According to HSE, K2HgO2 (I4/mmm, No. 139) has an ion-clamped dielectric constant of 2.80, a frequency of the lowest Γ-point optical mode of 86 cm⁻¹ and a wavenumber of the highest vibrational mode at the Brillouin zone center with TO–LO splitting of 706 cm⁻¹.